Calculated properties

PBE0 gives orthorhombic NaOH an enthalpy of formation of -1.4 eV/atom. Measurements on it find a formation enthalpy of -425.8 kJ/mol (298 K).